DFT results

[LDA] Ca1 H6 Ir1 Li1 [F-43m]: hole mass (harmonic mean over directions) = 2.060 m_e, shear modulus (Hill average) = 32.07 GPa, Young's modulus (Hill average) = 80.26 GPa, elastic constant C11 = 99.15 GPa, elastic constant C12 = 31.19 GPa